Calculations on KLuGeS4 (space group P2_1) with r²SCAN+rVV10 shifted to the HSE06 gap yield a long-wavelength refractive index of 2.22, an ε∞ of 4.93, a n at 589 nm of 2.31, a long-wavelength birefringence of 0.118, a birefringence Δn at 589 nm of 0.141 and an Abbe's number of 19. With r²SCAN+rVV10 shifted to the HSE06 gap, we obtain for NpO2(CO3) (space group Imm2) a long-wavelength refractive index of 1.80, an ε∞ of 3.25, a n at 589 nm of 1.83, a long-wavelength birefringence of 0.116, a birefringence Δn at 589 nm of 0.109 and an Abbe's number of 41.